Calculated properties

Q: What does r2SCAN+rVV10 with spin–orbit coupling give for substitutional Ni on the W site with an adjacent H adatom in freestanding single-layer 2H-WS$_{2}$ (remark: such values missed their lab check)?
A: The (+/0) level relative to the valence band maximum is 0.14 eV, the (+/0) level's depth below the conduction band minimum is 1.57 eV, the vacuum-referenced (+1/0) charge transition level is -5.58 eV, the (0/−) level relative to the valence band maximum is 1.09 eV, the (0/−) level's depth below the conduction band minimum is 0.62 eV and the vacuum-referenced (0/-1) charge transition level is -4.64 eV.

Q: What does optB88-vdW//rev-vdW-DF2 give for Ni(iPr-dad)2 adsorbed on Al/Ni-terminated NiAl(110) precovered with 8.5 H per nm² (1.64 nm² cell, iPr-dad: 1,4-diisopropyl-1,4-diazabutadiene) (remark: the same calculation in rev-vdW-DF2 missed its lab check on clean surfaces)?
A: The E$_{ad}$ (negative = bound) is -1.28 eV and the change in E$_{ads}$ with respect to the pristine surface (positive = less strongly bound) is 0.10 eV.